| Crystal | Space group | Case | Theory | Remark | Result |
|---|---|---|---|---|---|
| amorphous SiO2 with 4.1 OH per 100 Å² of surface | - | reaction O-H* + Ru(cymene)(chd) → O-Ru(chd)(cymene·H)* (Ru(cymene)(chd) = (1,3-cyclohexadiene)(p-cymene)ruthenium) at a full inhibitor layer of (dimethylamino)trimethylsilane (bound by SiMe3(NMe2) + H* → SiC3H9* + C2H7N; 2.8 per nm²), less one molecule per cell,, 1.45 nm² cell | r2SCAN+rVV10 | one patch of a glass that a learned potential made; the slab has a lower form | reacting H-C distance at the transition state 1.36 Å; reacting Ru-O distance at the transition state 2.33 Å; reacting O-H distance at the transition state 1.30 Å; reacting Ru-C distance at the transition state 2.93 Å |
| SnO2 (P42/mnm) with S on 3.12% of the O sites (1.7×10²¹ cm⁻³) | - | periodic array of neutral dopants, at the undoped r2SCAN lattice, site symmetry m, no spin-orbit coupling | TASK on r2SCAN geometries | not checked against measurements; another form is close in energy, and other methods may prefer it | shift of the conduction band edge on doping (aligned at the host's cores) 0.146 eV; spectral weight kept by the conduction band edge 96 %; share of the conduction band edge on S 2.3 % |
| a-InGaZnO4 (low density, 4.75 g/cc) | - | O atom (bonded to 1 In, 1 Ga and 1 Zn; 2.98 Å from the defect) at an O vacancy holding two H (charge +2; as one H on metal and a hydroxyl; the missing O was bonded to 2 In, 1 Ga and 1 Zn; nearest metals Zn at 2.0 Å, Ga at 2.1 Å, In at 2.6 Å, In at 2.7 Å and Ga at 3.3 Å) | LAK on r2SCAN geometries | such values missed their lab check; a learned potential made the glass; the sign means little, as η is near 1 | quadrupole coupling C_Q of ¹⁷O 4.60 MHz |
| C15 Al2Sc | Fd-3m | - | RPBE + Boltzmann transport | the same calculation in r2SCAN missed its lab check | electron mean free path at 295 K, as ρλ over the phonon-limited resistivity 7.43 nm; current-weighted electron mean free path at 295 K 8.23 nm |
| diamond cubic Si | Fd-3m | As on Si's site next to interstitial F, charge +1, spin 1/2, about Cs symmetry, nucleus: Si with 1 F at 1.84 Å, 2 Si at 2.32 Å and 1 As at 2.40 Å, with the most spin | PBEsol on HSE06 geometries | this charge is never the stable one; probably depends on the cell's size; the isotropic part lacks core polarization | isotropic ²⁹Si hyperfine coupling a -125 MHz; axial ²⁹Si hyperfine coupling b (A∥ = a + 2b) -16.6 MHz |
| reaction RuCl4* + AlCl3* → AlCl4* + RuCl3* on the Al-terminated RuAl(100) surface | - | - | harmonic transition-state theory on RPBE//rev-vdW-DF2 | a bond is so stretched that an adsorbate may be little more than its pieces; close to its periodic image, so may depend on the cell's size | log10 of the backward rate constant in s⁻¹ (300 °C, per site at unit coverages) -2.0 |
| Al7InN8 | Cm | point defect Ta_i, an ordered alloy | r2SCAN with HSE06 band edges | a lower state may be missing; an unsure finite-size correction; such peaks were too low in GaN | emission peak if radiative (hole capture at charge +2) 2.01 eV |
| the first intermediate in the aqueous cleavage of the Si-O bond of SiF3-OSi(OH)3 (a cluster model of SiO2) by H3PO4 | - | 3 further explicit waters, etchant at 1 mol/L, associative path; at this point: adduct | ωB97M-V/SMD//B3LYP-D4 | - | Si-O Wiberg bond order (bond to the leaving group) 0.69; intrinsic atomic orbital charge on the central Si 2.02 e; intrinsic atomic orbital charge on the leaving O -1.03 e |
| crystalline InGaZnO4 (R3m) containing 7.7×10²⁰ cm⁻³ of substitutional Ta on 6.25% of the Ga positions | - | crystal with Ga and Zn in separate layers, periodic array of neutral dopants, at the undoped r2SCAN lattice, no spin-orbit coupling | r2SCAN | not checked against measurements | Fermi level above the conduction band edge (undoped host with as many electrons in rigid bands) 1.415 eV; density of states at the Fermi level (undoped host with as many electrons in rigid bands) 2.2e+21 per eV per cm³ |
| rutile-based superlattice of TiO2 and GeO2 layered parallel to the (100) plane | - | 7 and 1 cation planes in turn, stress-free, space group P2/m, the ideal rutile cell's axes | PBEsol | the same calculation in r2SCAN+rVV10 missed its lab check; undoped rutile TiO2 comes out much too soft | soft-mode frequency along a 117 cm-1; soft-mode frequency along b 128 cm-1; soft-mode frequency along c 51 cm-1; soft-mode share of the ionic permittivity along a 0.11; soft-mode share of the ionic permittivity along b 0.47; soft-mode share of the ionic permittivity along c 0.32 |
| clean platinum (111) surface | - | reaction Ru(PhEt)(Et-chd) → Ru(Et-chd)* + PhEt* (Ru(PhEt)(Et-chd) = (1-ethyl-1,4-cyclohexadiene)(ethylbenzene)ruthenium), 1.07 nm² cell | optB88-vdW//r2SCAN+rVV10 | not checked against measurements; its electronic state is in doubt | reaction energy (from the separated reactants to the adsorbed products, with the surface annealed) -3.06 eV |
| reaction Ir(acac)(CO)2* + H* → Ir(CO)2* + Hacac* on Ir(111) | - | Hacac: acetylacetone (enol), acac: acetylacetonate | r2SCAN+rVV10//rev-vdW-DF2 | this method puts whole depositions too far uphill | reaction energy (each species adsorbed separately) 0.47 eV |